Relaxed structures from a DFT study of Ar on Ta's site at the 1/2⟨111⟩ edge dislocation in Ta (Im-3m)

They can include metastable forms and reference structures, such as a clean host or a free molecule. Learned potentials proposed many of the starting structures, and made any amorphous part.

The defect in the dipole's cell (ArTa413), relaxed in PBEsol with the first 226 atoms held:
414
Lattice="32.7401 0 0 0.522 27.8847 -2.6796 0 0 8.0389" pbc="T T T"
Ta 11.855 17.828 -1.352
Ta 14.636 17.769 -1.359
Ta 14.77 22.425 -1.352
Ta 9.01 22.459 -1.354
Ta 11.891 22.471 -1.352
Ta 6.016 26.922 -1.368
Ta 8.977 27.024 -1.365
Ta 6.289 17.736 -1.341
Ta 9.064 17.816 -1.35
Ta 11.919 27.045 -1.347
Ta 14.866 26.98 -1.337
Ta 6.184 5.792 -0.051
Ta 9.29 5.956 -0.074
Ta 5.526 10.532 -0.064
Ta 8.22 10.731 -0.057
Ta 6.456 1.334 -0.024
Ta 15.372 1.312 -0.002
Ta 9.433 1.44 -0.022
Ta 12.394 1.43 0
Ta 24.4 5.441 -0.013
Ta 30.16 5.448 -0.01
Ta 0.31 5.53 -0.017
Ta 21.514 5.519 -0.007
Ta 3.221 5.647 -0.031
Ta 18.609 5.633 0.006
Ta 15.654 5.775 0.022
Ta 24.496 10.09 -0.008
Ta 27.282 10.057 -0.012
Ta 30.071 10.093 -0.016
Ta 21.73 10.191 0.004
Ta 32.836 10.195 -0.029
Ta 2.827 10.346 -0.049
Ta 18.999 10.337 0.022
Ta 16.301 10.52 0.037
Ta 13.612 10.721 0.035
Ta 10.917 10.816 -0.008
Ta 5.425 15.317 -0.012
Ta 16.416 15.313 -0.011
Ta 8.166 15.443 -0.017
Ta 13.68 15.44 -0.005
Ta 10.923 15.487 -0.01
Ta 8.097 20.133 -0.005
Ta 13.757 20.134 -0.019
Ta 16.574 20.053 -0.031
Ta 10.927 20.164 -0.012
Ta 8.014 24.724 -0.022
Ta 13.852 24.733 -0.004
Ta 10.933 24.766 -0.014
Ta 12.561 5.95 0.053
Ta 7.46 8.271 1.176
Ta 10.058 8.4 1.231
Ta 2.375 3.358 1.334
Ta 17.459 3.445 1.331
Ta 5.379 3.523 1.317
Ta 14.437 3.62 1.349
Ta 8.407 3.675 1.308
Ta 11.422 3.705 1.332
Ta 26.337 7.727 1.329
Ta 29.168 7.74 1.324
Ta 23.509 7.775 1.338
Ta 31.992 7.807 1.313
Ta 2.052 7.918 1.29
Ta 4.8 8.064 1.252
Ta 20.884 12.626 1.33
Ta 1.853 12.686 1.319
Ta 18.179 12.797 1.345
Ta 4.556 12.866 1.307
Ta 7.261 13.045 1.297
Ta 10 13.134 1.318
Ta 15.557 17.735 1.316
Ta 7.211 17.77 1.335
Ta 9.994 17.827 1.328
Ta 12.784 17.816 1.326
Ta 7.087 22.419 1.327
Ta 15.732 22.398 1.326
Ta 9.971 22.469 1.326
Ta 12.85 22.462 1.329
Ta 15.854 26.941 1.343
Ta 7.006 26.964 1.311
Ta 9.959 27.041 1.319
Ta 12.899 27.032 1.338
Ta 20.7 7.869 1.353
Ta 17.931 8 1.388
Ta 15.235 8.176 1.435
Ta 15.479 12.982 1.357
Ta 12.756 13.113 1.352
Ta 12.629 8.385 1.503
Ta 4.202 5.692 2.644
Ta 7.202 5.856 2.614
Ta 10.363 5.958 2.646
Ta 1.011 10.242 2.645
Ta 3.728 10.404 2.624
Ta 6.424 10.602 2.617
Ta 9.121 10.777 2.63
Ta 4.454 1.229 2.664
Ta 16.371 1.258 2.674
Ta 7.45 1.376 2.654
Ta 13.385 1.398 2.68
Ta 10.42 1.453 2.664
Ta 22.477 5.488 2.669
Ta 31.122 5.47 2.668
Ta 1.277 5.566 2.659
Ta 19.581 5.592 2.681
Ta 16.645 5.724 2.694
Ta 13.601 5.907 2.734
Ta 25.423 10.071 2.669
Ta 28.213 10.061 2.667
Ta 30.996 10.12 2.661
Ta 22.649 10.151 2.679
Ta 19.905 10.285 2.695
Ta 17.199 10.456 2.713
Ta 14.51 10.66 2.716
Ta 11.815 10.803 2.696
Ta 17.322 15.259 2.665
Ta 6.336 15.366 2.664
Ta 14.595 15.405 2.675
Ta 9.084 15.467 2.664
Ta 11.843 15.481 2.672
Ta 9.04 20.15 2.671
Ta 14.699 20.112 2.657
Ta 11.871 20.161 2.666
Ta 8.988 24.746 2.66
Ta 14.828 24.707 2.678
Ta 11.906 24.763 2.67
Ta 8.321 8.349 3.827
Ta 5.696 8.124 3.917
Ta 3.371 3.411 4.008
Ta 18.457 3.39 4.005
Ta 6.389 3.582 3.99
Ta 15.448 3.561 4.022
Ta 9.412 3.696 3.997
Ta 12.428 3.689 4.02
Ta 27.281 7.724 4.008
Ta 0.189 7.84 3.988
Ta 21.633 7.833 4.026
Ta 24.45 7.754 4.015
Ta 30.111 7.757 4.001
Ta 2.975 7.963 3.957
Ta 10.906 8.393 4.021
Ta 2.755 12.745 3.994
Ta 19.079 12.739 4.021
Ta 5.456 12.93 3.983
Ta 16.379 12.921 4.033
Ta 8.17 13.087 3.979
Ta 10.92 13.139 4.009
Ta 13.668 13.081 4.038
Ta 16.476 17.695 3.991
Ta 8.136 17.797 4.011
Ta 10.925 17.831 4.008
Ta 13.711 17.797 4.004
Ta 8.049 22.442 4.005
Ta 13.809 22.446 4.009
Ta 10.931 22.473 4.006
Ta 16.845 26.896 4.022
Ta 7.993 26.998 3.992
Ta 10.939 27.048 4.005
Ta 13.882 27.01 4.021
Ta 18.849 7.953 4.055
Ta 16.126 8.109 4.093
Ta 13.497 8.335 4.184
Ta 17.372 1.202 5.349
Ta 5.456 1.284 5.339
Ta 8.444 1.413 5.335
Ta 23.439 5.462 5.347
Ta 32.085 5.498 5.346
Ta 2.246 5.605 5.333
Ta 5.189 5.74 5.317
Ta 8.249 5.922 5.276
Ta 26.352 10.06 5.348
Ta 29.143 10.073 5.346
Ta 31.918 10.155 5.336
Ta 1.921 10.292 5.318
Ta 4.627 10.466 5.299
Ta 7.32 10.672 5.3
Ta 10.018 10.806 5.327
Ta 18.225 15.203 5.339
Ta 7.25 15.409 5.342
Ta 10.004 15.482 5.346
Ta 12.814 20.15 5.343
Ta 15.638 20.085 5.333
Ta 9.983 20.16 5.349
Ta 7.038 24.697 5.336
Ta 9.961 24.76 5.342
Ta 11.407 1.449 5.353
Ta 14.378 1.357 5.36
Ta 20.549 5.554 5.356
Ta 17.63 5.677 5.368
Ta 14.644 5.837 5.394
Ta 11.507 5.959 5.377
Ta 23.571 10.117 5.355
Ta 20.815 10.236 5.369
Ta 18.097 10.394 5.388
Ta 15.404 10.589 5.397
Ta 12.712 10.77 5.39
Ta 4.518 15.263 5.351
Ta 15.508 15.362 5.352
Ta 12.762 15.465 5.354
Ta 7.156 20.11 5.358
Ta 15.805 24.675 5.359
Ta 12.879 24.753 5.352
Ta 9.189 8.391 6.52
Ta 3.892 8.011 6.624
Ta 6.586 8.191 6.572
Ta 1.382 3.31 6.697
Ta 19.451 3.338 6.679
Ta 4.373 3.466 6.682
Ta 16.456 3.501 6.696
Ta 7.401 3.637 6.664
Ta 10.419 3.708 6.684
Ta 13.432 3.663 6.708
Ta 25.393 7.737 6.691
Ta 28.225 7.728 6.686
Ta 22.569 7.802 6.701
Ta 31.052 7.78 6.677
Ta 1.123 7.877 6.66
Ta 19.771 7.909 6.722
Ta 19.98 12.682 6.695
Ta 3.656 12.804 6.67
Ta 17.279 12.858 6.708
Ta 6.357 12.991 6.659
Ta 14.575 13.037 6.719
Ta 9.083 13.117 6.666
Ta 11.839 13.132 6.7
Ta 17.023 8.051 6.76
Ta 14.357 8.252 6.83
Ta 11.758 8.401 6.805
Ta 26.371 21.928 -1.461
Ta 25.5 17.122 -1.393
Ta 22.804 17.298 -1.394
Ta 20.113 17.486 -1.386
Ta 17.391 17.646 -1.37
Ta 30.156 21.957 -1.368
Ta 23.437 22.062 -1.374
Ta 20.529 22.211 -1.366
Ta 17.644 22.331 -1.359
Ta 6.132 22.391 -1.35
Ta 26.808 26.42 -1.358
Ta 23.818 26.535 -1.354
Ta 29.778 26.49 -1.352
Ta 3.031 26.779 -1.361
Ta 28.192 17.093 -1.341
Ta 30.895 17.21 -1.319
Ta 0.846 17.414 -1.314
Ta 3.551 17.593 -1.328
Ta 33.099 22.148 -1.337
Ta 3.251 22.286 -1.344
Ta 32.765 26.611 -1.348
Ta 20.822 26.7 -1.347
Ta 17.832 26.854 -1.339
Ta 27.312 19.464 -0.066
Ta 24.726 19.566 -0.149
Ta 22.077 19.77 -0.063
Ta 19.353 19.922 -0.051
Ta 27.272 0.822 -0.009
Ta 24.336 0.87 -0.027
Ta 30.213 0.888 0.003
Ta 0.448 1.019 -0.002
Ta 21.369 0.997 -0.022
Ta 3.455 1.181 -0.013
Ta 18.368 1.156 -0.012
Ta 27.279 5.413 -0.012
Ta 24.544 14.802 -0.041
Ta 27.287 14.751 -0.018
Ta 30.036 14.801 0.012
Ta 21.833 14.966 -0.032
Ta 32.75 14.951 0.007
Ta 2.713 15.142 -0.002
Ta 19.129 15.142 -0.024
Ta 32.543 19.756 0.043
Ta 2.512 19.918 0.027
Ta 5.289 20.046 0.004
Ta 25.676 24.235 -0.032
Ta 28.863 24.217 -0.037
Ta 22.7 24.345 -0.004
Ta 31.854 24.307 -0.014
Ta 2.124 24.492 -0.019
Ta 19.724 24.512 -0.004
Ta 5.086 24.629 -0.024
Ta 16.774 24.642 0.001
Ta 29.942 19.494 0.143
Ar 27.692 22.075 1.065
Ta 26.307 3.119 1.328
Ta 29.219 3.137 1.336
Ta 23.388 3.18 1.317
Ta 32.15 3.227 1.339
Ta 20.443 3.294 1.316
Ta 26.365 12.406 1.323
Ta 29.122 12.421 1.329
Ta 23.612 12.481 1.322
Ta 31.869 12.521 1.33
Ta 26.402 17.091 1.291
Ta 23.697 17.223 1.291
Ta 21.008 17.422 1.289
Ta 4.459 17.643 1.346
Ta 18.301 17.594 1.305
Ta 24.365 21.986 1.303
Ta 1.32 22.194 1.342
Ta 21.482 22.159 1.315
Ta 4.209 22.323 1.334
Ta 18.604 22.292 1.319
Ta 27.793 26.375 1.331
Ta 24.821 26.488 1.333
Ta 30.764 26.508 1.323
Ta 21.825 26.643 1.331
Ta 1.026 26.67 1.328
Ta 4.028 26.83 1.316
Ta 18.829 26.802 1.339
Ta 29.085 17.12 1.365
Ta 31.788 17.27 1.365
Ta 1.744 17.476 1.364
Ta 31.144 22.025 1.36
Ta 25.559 19.459 2.515
Ta 25.453 14.774 2.641
Ta 22.733 14.903 2.645
Ta 22.96 19.707 2.61
Ta 20.262 19.874 2.624
Ta 17.499 20.009 2.646
Ta 25.314 0.843 2.657
Ta 28.248 0.836 2.681
Ta 31.203 0.925 2.687
Ta 22.359 0.95 2.653
Ta 1.45 1.072 2.675
Ta 19.368 1.103 2.663
Ta 25.36 5.423 2.666
Ta 28.238 5.417 2.668
Ta 28.204 14.758 2.674
Ta 30.941 14.84 2.695
Ta 0.907 15.019 2.682
Ta 20.028 15.083 2.652
Ta 3.614 15.201 2.674
Ta 28.171 19.517 2.742
Ta 0.687 19.815 2.717
Ta 3.428 19.963 2.699
Ta 6.223 20.08 2.681
Ta 26.766 24.185 2.729
Ta 29.889 24.246 2.7
Ta 23.724 24.274 2.677
Ta 32.88 24.373 2.661
Ta 3.116 24.543 2.658
Ta 20.709 24.46 2.676
Ta 17.753 24.6 2.679
Ta 6.067 24.667 2.655
Ta 30.761 19.61 2.8
Ta 24.364 3.149 3.998
Ta 27.276 3.115 4.009
Ta 21.43 3.247 3.995
Ta 30.19 3.16 4.019
Ta 0.391 3.264 4.02
Ta 24.527 12.447 4
Ta 27.284 12.402 4.005
Ta 30.04 12.446 4.011
Ta 21.79 12.572 4.006
Ta 32.781 12.571 4.006
Ta 27.3 17.089 3.992
Ta 24.596 17.17 3.973
Ta 29.989 17.163 4.049
Ta 32.685 17.346 4.049
Ta 21.906 17.362 3.968
Ta 2.644 17.538 4.037
Ta 19.208 17.542 3.979
Ta 5.374 17.691 4.021
Ta 25.435 21.922 3.983
Ta 22.455 22.114 3.986
Ta 32.107 22.093 4.024
Ta 2.284 22.245 4.016
Ta 19.56 22.252 3.997
Ta 5.172 22.36 4.011
Ta 16.683 22.364 4.003
Ta 28.768 26.427 4.02
Ta 25.814 26.46 4.008
Ta 22.827 26.583 4.006
Ta 31.771 26.558 4.016
Ta 2.034 26.728 4.004
Ta 19.823 26.75 4.016
Ta 5.027 26.88 3.993
Ta 29.137 21.963 4.071
Ta 26.46 19.473 5.21
Ta 26.297 0.826 5.339
Ta 23.348 0.905 5.329
Ta 20.368 1.048 5.34
Ta 26.319 5.414 5.348
Ta 29.198 5.428 5.35
Ta 26.368 14.758 5.33
Ta 23.638 14.851 5.319
Ta 20.93 15.026 5.329
Ta 23.858 19.656 5.254
Ta 21.175 19.825 5.299
Ta 18.428 19.968 5.319
Ta 24.731 24.229 5.335
Ta 1.137 24.439 5.341
Ta 4.105 24.588 5.337
Ta 29.232 0.853 5.36
Ta 32.194 0.97 5.362
Ta 2.454 1.127 5.351
Ta 29.12 14.777 5.363
Ta 31.845 14.894 5.373
Ta 1.81 15.082 5.359
Ta 31.643 19.692 5.43
Ta 1.596 19.87 5.39
Ta 4.357 20.007 5.369
Ta 27.789 24.129 5.353
Ta 30.852 24.261 5.36
Ta 21.702 24.406 5.353
Ta 18.733 24.558 5.357
Ta 29.025 19.525 5.501
Ta 25.334 3.128 6.682
Ta 28.246 3.122 6.69
Ta 22.409 3.212 6.675
Ta 31.169 3.192 6.699
Ta 25.444 12.422 6.68
Ta 28.203 12.408 6.687
Ta 22.699 12.524 6.683
Ta 30.956 12.479 6.691
Ta 0.949 12.625 6.682

The defect in the dipole's cell (ArTa413), relaxed in PBEsol with the first 229 atoms held:
414
Lattice="32.7401 0 0 0.522 27.8847 -2.6796 0 0 8.0389" pbc="T T T"
Ta 11.855 17.828 -1.352
Ta 14.636 17.769 -1.359
Ta 6.124 22.392 -1.351
Ta 14.77 22.425 -1.352
Ta 9.01 22.459 -1.354
Ta 11.891 22.471 -1.352
Ta 20.839 26.683 -1.354
Ta 3.021 26.77 -1.357
Ta 6.016 26.922 -1.368
Ta 8.977 27.024 -1.365
Ta 6.289 17.736 -1.341
Ta 9.064 17.816 -1.35
Ta 17.841 26.846 -1.341
Ta 11.919 27.045 -1.347
Ta 14.866 26.98 -1.337
Ta 6.184 5.792 -0.051
Ta 9.29 5.956 -0.074
Ta 5.526 10.532 -0.064
Ta 8.22 10.731 -0.057
Ta 27.271 0.84 -0.009
Ta 24.329 0.877 -0.025
Ta 30.217 0.892 0.003
Ta 0.45 1.016 0.001
Ta 21.366 0.99 -0.026
Ta 18.372 1.148 -0.014
Ta 3.452 1.175 -0.011
Ta 6.456 1.334 -0.024
Ta 15.372 1.312 -0.002
Ta 9.433 1.44 -0.022
Ta 12.394 1.43 0
Ta 24.4 5.441 -0.013
Ta 30.16 5.448 -0.01
Ta 0.31 5.53 -0.017
Ta 21.514 5.519 -0.007
Ta 3.221 5.647 -0.031
Ta 18.609 5.633 0.006
Ta 15.654 5.775 0.022
Ta 16.301 10.52 0.037
Ta 13.612 10.721 0.035
Ta 10.917 10.816 -0.008
Ta 8.166 15.443 -0.017
Ta 13.68 15.44 -0.005
Ta 10.923 15.487 -0.01
Ta 8.097 20.133 -0.005
Ta 13.757 20.134 -0.019
Ta 10.927 20.164 -0.012
Ta 5.075 24.625 -0.025
Ta 16.786 24.638 0.001
Ta 8.014 24.724 -0.022
Ta 13.852 24.733 -0.004
Ta 10.933 24.766 -0.014
Ta 12.561 5.95 0.053
Ta 7.46 8.271 1.176
Ta 10.058 8.4 1.231
Ta 26.304 3.124 1.326
Ta 29.222 3.143 1.336
Ta 23.382 3.18 1.318
Ta 32.152 3.226 1.341
Ta 20.44 3.291 1.316
Ta 2.375 3.358 1.334
Ta 17.459 3.445 1.331
Ta 5.379 3.523 1.317
Ta 14.437 3.62 1.349
Ta 8.407 3.675 1.308
Ta 11.422 3.705 1.332
Ta 2.052 7.918 1.29
Ta 4.8 8.064 1.252
Ta 7.261 13.045 1.297
Ta 10 13.134 1.318
Ta 15.557 17.735 1.316
Ta 7.211 17.77 1.335
Ta 9.994 17.827 1.328
Ta 12.784 17.816 1.326
Ta 7.087 22.419 1.327
Ta 15.732 22.398 1.326
Ta 9.971 22.469 1.326
Ta 12.85 22.462 1.329
Ta 1.018 26.662 1.331
Ta 4.022 26.824 1.318
Ta 18.84 26.792 1.334
Ta 15.854 26.941 1.343
Ta 7.006 26.964 1.311
Ta 9.959 27.041 1.319
Ta 12.899 27.032 1.338
Ta 17.931 8 1.388
Ta 15.235 8.176 1.435
Ta 15.479 12.982 1.357
Ta 12.756 13.113 1.352
Ta 12.629 8.385 1.503
Ta 4.202 5.692 2.644
Ta 7.202 5.856 2.614
Ta 10.363 5.958 2.646
Ta 6.424 10.602 2.617
Ta 9.121 10.777 2.63
Ta 28.251 0.848 2.677
Ta 22.357 0.944 2.652
Ta 25.311 0.855 2.658
Ta 31.204 0.927 2.684
Ta 1.449 1.067 2.677
Ta 19.371 1.094 2.661
Ta 4.454 1.229 2.664
Ta 16.371 1.258 2.674
Ta 7.45 1.376 2.654
Ta 13.385 1.398 2.68
Ta 10.42 1.453 2.664
Ta 25.359 5.426 2.667
Ta 22.477 5.488 2.669
Ta 31.122 5.47 2.668
Ta 1.277 5.566 2.659
Ta 19.581 5.592 2.681
Ta 16.645 5.724 2.694
Ta 13.601 5.907 2.734
Ta 17.199 10.456 2.713
Ta 14.51 10.66 2.716
Ta 11.815 10.803 2.696
Ta 6.336 15.366 2.664
Ta 14.595 15.405 2.675
Ta 9.084 15.467 2.664
Ta 11.843 15.481 2.672
Ta 6.216 20.083 2.682
Ta 9.04 20.15 2.671
Ta 14.699 20.112 2.657
Ta 11.871 20.161 2.666
Ta 3.096 24.533 2.661
Ta 17.771 24.595 2.679
Ta 6.058 24.664 2.655
Ta 8.988 24.746 2.66
Ta 14.828 24.707 2.678
Ta 11.906 24.763 2.67
Ta 8.321 8.349 3.827
Ta 5.696 8.124 3.917
Ta 27.276 3.122 4.009
Ta 21.424 3.248 3.995
Ta 24.357 3.154 4
Ta 30.196 3.165 4.017
Ta 0.395 3.265 4.02
Ta 3.371 3.411 4.008
Ta 18.457 3.39 4.005
Ta 6.389 3.582 3.99
Ta 15.448 3.561 4.022
Ta 9.412 3.696 3.997
Ta 12.428 3.689 4.02
Ta 2.975 7.963 3.957
Ta 10.906 8.393 4.021
Ta 5.456 12.93 3.983
Ta 16.379 12.921 4.033
Ta 8.17 13.087 3.979
Ta 10.92 13.139 4.009
Ta 13.668 13.081 4.038
Ta 8.136 17.797 4.011
Ta 10.925 17.831 4.008
Ta 13.711 17.797 4.004
Ta 5.159 22.36 4.012
Ta 8.049 22.442 4.005
Ta 13.809 22.446 4.009
Ta 16.695 22.367 4.003
Ta 10.931 22.473 4.006
Ta 2.019 26.716 4.007
Ta 19.839 26.737 4.01
Ta 5.021 26.875 3.994
Ta 16.845 26.896 4.022
Ta 7.993 26.998 3.992
Ta 10.939 27.048 4.005
Ta 13.882 27.01 4.021
Ta 18.849 7.953 4.055
Ta 16.126 8.109 4.093
Ta 13.497 8.335 4.184
Ta 26.291 0.843 5.343
Ta 23.344 0.906 5.332
Ta 20.37 1.039 5.337
Ta 17.372 1.202 5.349
Ta 5.456 1.284 5.339
Ta 8.444 1.413 5.335
Ta 29.198 5.43 5.35
Ta 23.439 5.462 5.347
Ta 32.085 5.498 5.346
Ta 2.246 5.605 5.333
Ta 5.189 5.74 5.317
Ta 8.249 5.922 5.276
Ta 4.627 10.466 5.299
Ta 7.32 10.672 5.3
Ta 10.018 10.806 5.327
Ta 7.25 15.409 5.342
Ta 10.004 15.482 5.346
Ta 12.814 20.15 5.343
Ta 15.638 20.085 5.333
Ta 9.983 20.16 5.349
Ta 4.088 24.581 5.337
Ta 7.038 24.697 5.336
Ta 9.961 24.76 5.342
Ta 29.233 0.866 5.36
Ta 32.195 0.968 5.363
Ta 2.45 1.121 5.352
Ta 11.407 1.449 5.353
Ta 14.378 1.357 5.36
Ta 20.549 5.554 5.356
Ta 17.63 5.677 5.368
Ta 14.644 5.837 5.394
Ta 11.507 5.959 5.377
Ta 15.404 10.589 5.397
Ta 12.712 10.77 5.39
Ta 15.508 15.362 5.352
Ta 12.762 15.465 5.354
Ta 7.156 20.11 5.358
Ta 18.76 24.547 5.355
Ta 15.805 24.675 5.359
Ta 12.879 24.753 5.352
Ta 9.189 8.391 6.52
Ta 3.892 8.011 6.624
Ta 6.586 8.191 6.572
Ta 25.331 3.135 6.682
Ta 28.249 3.129 6.692
Ta 22.405 3.211 6.675
Ta 31.172 3.193 6.699
Ta 1.382 3.31 6.697
Ta 19.451 3.338 6.679
Ta 4.373 3.466 6.682
Ta 16.456 3.501 6.696
Ta 7.401 3.637 6.664
Ta 10.419 3.708 6.684
Ta 13.432 3.663 6.708
Ta 19.771 7.909 6.722
Ta 6.357 12.991 6.659
Ta 14.575 13.037 6.719
Ta 9.083 13.117 6.666
Ta 11.839 13.132 6.7
Ta 17.023 8.051 6.76
Ta 14.357 8.252 6.83
Ta 11.758 8.401 6.805
Ta 25.483 17.14 -1.375
Ta 22.81 17.304 -1.405
Ta 20.117 17.488 -1.387
Ta 17.392 17.649 -1.374
Ta 26.723 21.909 -1.383
Ta 23.552 22.062 -1.401
Ta 20.573 22.206 -1.376
Ta 17.658 22.332 -1.361
Ta 26.804 26.438 -1.358
Ta 23.834 26.53 -1.363
Ta 28.187 17.093 -1.316
Ta 30.868 17.241 -1.317
Ta 0.829 17.427 -1.31
Ta 3.541 17.599 -1.322
Ta 29.986 21.998 -1.282
Ta 33.025 22.153 -1.321
Ta 3.224 22.285 -1.338
Ta 29.766 26.479 -1.339
Ta 32.757 26.61 -1.343
Ta 24.717 19.58 -0.196
Ta 22.08 19.78 -0.098
Ta 19.36 19.93 -0.06
Ta 27.278 5.413 -0.011
Ta 24.489 10.087 -0.01
Ta 27.282 10.05 -0.01
Ta 30.077 10.086 -0.012
Ta 21.728 10.194 0.002
Ta 32.84 10.197 -0.027
Ta 2.828 10.345 -0.048
Ta 18.998 10.338 0.021
Ta 27.292 14.744 -0.016
Ta 24.54 14.809 -0.037
Ta 30.042 14.804 0.021
Ta 21.831 14.97 -0.035
Ta 32.75 14.967 0.012
Ta 2.706 15.148 0.003
Ta 19.132 15.146 -0.026
Ta 5.425 15.318 -0.012
Ta 16.417 15.313 -0.011
Ta 27.297 19.478 -0.029
Ta 2.487 19.924 0.039
Ta 5.277 20.049 0.007
Ta 16.575 20.051 -0.03
Ta 25.784 24.202 -0.026
Ta 28.798 24.195 -0.001
Ta 22.761 24.329 -0.025
Ta 31.824 24.313 0.004
Ta 2.101 24.481 -0.012
Ta 19.751 24.497 -0.009
Ta 32.507 19.772 0.079
Ta 29.874 19.572 0.18
Ta 26.401 17.113 1.242
Ta 26.334 7.722 1.33
Ta 29.168 7.735 1.324
Ta 23.507 7.774 1.337
Ta 31.994 7.805 1.314
Ta 26.369 12.39 1.323
Ta 29.143 12.383 1.317
Ta 23.604 12.488 1.322
Ta 31.88 12.525 1.335
Ta 20.881 12.625 1.329
Ta 1.855 12.685 1.321
Ta 18.18 12.8 1.344
Ta 4.557 12.869 1.309
Ta 29.11 17.13 1.338
Ta 23.714 17.249 1.298
Ta 21.017 17.43 1.285
Ta 18.305 17.599 1.299
Ta 24.585 22.008 1.263
Ta 21.561 22.163 1.299
Ta 4.193 22.324 1.337
Ta 18.628 22.293 1.315
Ta 27.79 26.436 1.332
Ta 24.828 26.491 1.315
Ta 30.76 26.515 1.34
Ta 21.838 26.63 1.321
Ta 20.699 7.869 1.352
Ta 31.774 17.298 1.388
Ta 1.728 17.484 1.367
Ta 4.454 17.651 1.351
Ta 27.843 21.911 1.354
Ta 31.023 22.047 1.383
Ta 1.272 22.195 1.355
Ta 25.58 19.589 2.448
Ta 1.014 10.242 2.647
Ta 3.729 10.405 2.624
Ta 25.413 14.725 2.616
Ta 28.25 14.67 2.634
Ta 22.728 14.914 2.643
Ta 20.031 15.083 2.65
Ta 22.964 19.705 2.566
Ta 20.275 19.888 2.606
Ta 17.507 20.013 2.644
Ta 28.239 5.416 2.67
Ta 25.418 10.064 2.668
Ta 28.215 10.051 2.671
Ta 31.001 10.117 2.669
Ta 22.644 10.151 2.676
Ta 19.902 10.284 2.694
Ta 30.93 14.863 2.71
Ta 0.904 15.024 2.687
Ta 3.61 15.21 2.678
Ta 17.323 15.261 2.664
Ta 0.656 19.823 2.745
Ta 3.411 19.969 2.705
Ta 26.788 24.181 2.659
Ta 29.805 24.218 2.685
Ta 23.769 24.277 2.651
Ta 20.749 24.442 2.665
Ta 32.836 24.369 2.678
Ta 28.149 19.459 2.793
Ta 30.719 19.623 2.83
Ar 27.13 16.585 3.852
Ta 27.28 7.716 4.007
Ta 0.19 7.841 3.989
Ta 21.633 7.835 4.025
Ta 24.45 7.752 4.013
Ta 30.112 7.752 4.002
Ta 24.526 12.441 4.004
Ta 27.287 12.377 4.01
Ta 30.047 12.435 4.008
Ta 21.79 12.577 4.005
Ta 32.784 12.576 4.011
Ta 2.755 12.746 3.994
Ta 19.08 12.741 4.021
Ta 24.608 17.226 3.957
Ta 21.909 17.367 3.965
Ta 2.626 17.545 4.043
Ta 19.213 17.547 3.975
Ta 5.366 17.695 4.024
Ta 16.478 17.693 3.991
Ta 25.658 21.945 3.976
Ta 28.919 21.935 4.042
Ta 22.553 22.114 3.971
Ta 32.028 22.099 4.048
Ta 2.25 22.242 4.027
Ta 19.598 22.252 3.99
Ta 28.777 26.449 4.019
Ta 25.817 26.457 3.996
Ta 22.838 26.576 3.998
Ta 31.756 26.558 4.019
Ta 29.922 17.194 4.083
Ta 32.653 17.358 4.057
Ta 26.451 19.457 5.196
Ta 23.87 19.645 5.198
Ta 26.317 5.414 5.348
Ta 23.569 10.119 5.347
Ta 26.352 10.052 5.345
Ta 29.149 10.063 5.348
Ta 31.924 10.153 5.339
Ta 1.924 10.29 5.318
Ta 23.652 14.868 5.316
Ta 20.936 15.025 5.329
Ta 18.23 15.205 5.338
Ta 21.189 19.834 5.275
Ta 18.437 19.974 5.313
Ta 24.779 24.228 5.329
Ta 21.752 24.385 5.339
Ta 20.814 10.237 5.366
Ta 18.097 10.395 5.387
Ta 26.359 14.689 5.391
Ta 29.166 14.735 5.402
Ta 31.852 14.915 5.375
Ta 1.809 15.084 5.364
Ta 4.519 15.267 5.352
Ta 1.572 19.882 5.411
Ta 4.345 20.011 5.372
Ta 27.793 24.175 5.351
Ta 30.816 24.263 5.364
Ta 1.101 24.426 5.353
Ta 31.621 19.697 5.459
Ta 29.013 19.57 5.561
Ta 25.392 7.735 6.692
Ta 28.225 7.723 6.685
Ta 22.568 7.802 6.7
Ta 31.053 7.777 6.678
Ta 1.124 7.876 6.661
Ta 25.433 12.393 6.697
Ta 28.199 12.389 6.693
Ta 22.695 12.53 6.679
Ta 30.968 12.483 6.695
Ta 0.953 12.628 6.685
Ta 19.981 12.682 6.693
Ta 3.656 12.807 6.671
Ta 17.279 12.86 6.707
